Calculated properties

We ran r2SCAN on arsenopyrite-type FeAsSe and found that its magnetic moment is 0.00 μB/atom.

We ran r2SCANh on ZnSc₁₁W₁₂O₄₈ in No. 1 (remark: the magnetic order is undecided) and found that its magnetic moment is 0.01 μB/atom.

We ran r2SCAN on ThRh₂Ge₂ in No. 139 and found that its magnetic moment is 0.00 μB/atom.

When AlTaO₄ in No. 65 is calculated with HSE06, the magnetic moment is 0.00 μB/atom.